Calculated properties

compound  symmetry  theory  remark  formation energy [eV/atom]  experiment
Sb1 Se5 Ta1  #6  TPSS  doubtful: it includes the strain energy of another functional's geometry  -0.3  -
Nb1 O4 Sb1  #65  DFT-LDA  doubtful: it includes the strain energy of another functional's geometry  -2.3  -
LaAl2Ga2  P-3m1  SevenNet-l3i5 (machine-learned potential)  -  -0.4  -
ordered Sn0.0625Ge0.1875Si0.75  #8  DFT (PBEsol)  -  0.0  -
Hf2 O8 Ti1 Zr1  #121  DFT (PBEsol)  -  -3.5  -
CuAsSe2  P-4m2  DFT-LDA  doubtful: it includes the strain energy of another functional's geometry  0.0  CuAsSe2 (phase not stated): formation enthalpy -73.8 kJ/mol (298 K, EMF)
Al3 N8 Nb3  #174  DFT (PBEsol)  doubtful: it includes the strain energy of another functional's geometry  -0.9  -
C5 Hf1 Ta2 W2  #44  SevenNet-l3i5 (machine-learned potential)  -  -0.4  -
B3 C1 Nb3 Ta1  #160  MACE-MPA-0 (machine-learned potential)  -  -0.6  -
B1 Ga1 N3 Sb1  #156  DFT (PBE)  -  0.2  -
Cr1 N5 Ti3 Zr1  #107  PET-OMat-S (machine-learned potential)  -  -1.5  -
Ag1 Al3  #221  PET-MAD-S 1.6 (machine-learned potential)  -  0.0  -
Pb3SnC2  P-3m1  PET-OMat-S (machine-learned potential)  doubtful: it relaxed to a cell whose proportions differ from the given one's by over 8%  0.9  -
SrMn4CrO7  Cmc21  PBE+U  -  -2.1  -
Co1 Mn1 Ni6  #123  DFT (PBE)  doubtful: it includes the strain energy of another functional's geometry  0.0  -
Bi3 O7 Ta1  #2  DFT (PBE)  -  -1.8  -